DFT results

According to rev-vdW-DF2, Rh(CH3CH(CH2)CH3)F2 adsorbed on the Al/Rh-terminated RhAl(110) surface has a net atoms-in-molecules (AIM) charge of the adsorbate of -1.18 e, an adsorption-induced work function change at a coverage of one adsorbate per 1.01 nm² of -0.35 eV and a highest unscaled harmonic adsorbate frequency ω_max of 3011 cm-1.

According to r2SCAN+rVV10, HNMe2 adsorbed on Si(111), with one H on each top Si atom (coverage 0.87 per nm², intact) has a net QTAIM charge of the adsorbate of 0.00 e and an adsorption-induced vacuum level shift of -0.32 eV.

According to r2SCAN+rVV10, HNEt2 adsorbed on α-cristobalite SiO2(101) with 4.9 single silanols per nm² (non-dissociative adsorption, θ = 0.61 nm⁻²) (remark: at best metastable, as a reacted form is lower in r2SCAN+rVV10) has a net QTAIM charge of the adsorbate of 0.11 e and an adsorption-induced vacuum level shift of -0.49 eV.

At the rev-vdW-DF2 level, NH2 adsorbed on Mo(110) with a precoverage of 12.5 CO nm⁻² (cell cross-section 1.12 nm^2) shows a net atoms-in-molecules (AIM) charge of the adsorbate of -0.36 e, an adsorbate-induced work function change of 0.15 eV and a highest unscaled harmonic adsorbate frequency ω_max of 3310 cm-1.

At the rev-vdW-DF2 level, the CH2CHCH adsorbate on Ru(0001) shows a net atoms-in-molecules (AIM) charge of the adsorbate of -0.58 e, an adsorption-induced work function change at a coverage of one adsorbate per 1.02 nm² of -0.61 eV and a highest unscaled harmonic adsorbate frequency ω_max of 3041 cm-1.

At the r2SCAN+rVV10 level, adsorbed HfCl4 on a bare α-Al2O3 (0001) surface (non-dissociative adsorption, θ = 0.73 nm⁻²) (remark: at best metastable, as a reacted form is lower in r2SCAN+rVV10) shows a net QTAIM charge of the adsorbate of -0.34 e and an adsorption-induced vacuum level shift of 0.53 eV.

According to rev-vdW-DF2, HCN adsorbed on Ir(111) precovered with 6.8 CN per nm² (1.03 nm² cell) (remark: the search may have missed a lower arrangement of the layer) has a net atoms-in-molecules (AIM) charge of the adsorbate of 0.13 e, an adsorbate-induced work function change of -0.62 eV and a highest unscaled harmonic adsorbate frequency ω_max of 3345 cm-1.

According to r2SCAN+rVV10, HfI4 adsorbed on Co(0001), with a full layer of H in fcc hollows (coverage 1.19 per nm², intact) has a net QTAIM charge of the adsorbate of 0.02 e, a work function shift upon adsorption of -0.08 eV and a size of the Hirshfeld-partitioned spin moment on the adsorbed species of 0.00 Bohr magnetons.

According to rev-vdW-DF2, CH2CHCHC adsorbed on Rh(211) has a net atoms-in-molecules (AIM) charge of the adsorbate of -0.40 e, an adsorption-induced work function change at a coverage of one adsorbate per 1.07 nm² of -0.44 eV and a highest unscaled harmonic adsorbate frequency ω_max of 3029 cm-1.

According to r2SCAN+rVV10, NH2 on O-terminated TiN(111), with 1 ML O in the next-layer N sites and 1/3 of the O atoms capped by H (non-dissociative adsorption, θ = 1.08 nm⁻²) (remark: an idealized termination; at best metastable, as a reacted form is lower in r2SCAN+rVV10; a bond of the surface opens) has a net QTAIM charge of the adsorbate of -0.49 e, a work function shift upon adsorption of -0.67 eV and a size of the Hirshfeld-partitioned spin moment on the adsorbed species of 0.00 Bohr magnetons.

At the r2SCAN+rVV10 level, Ta(NtBu)(NEt2)3 adsorbed on bare monoclinic ZrO2(-111) (non-dissociative adsorption, θ = 0.56 nm⁻²) (remark: at best metastable, as a reacted form is lower in r2SCAN+rVV10) shows a net QTAIM charge of the adsorbate of 0.08 e and an adsorption-induced vacuum level shift of -0.54 eV.

At the rev-vdW-DF2 level, the C2H5 adsorbate on Pt(111) shows a net atoms-in-molecules (AIM) charge of the adsorbate of 0.06 e, an adsorption-induced work function change at a coverage of one adsorbate per 1.29 nm² of -0.41 eV and a highest unscaled harmonic adsorbate frequency ω_max of 3003 cm-1.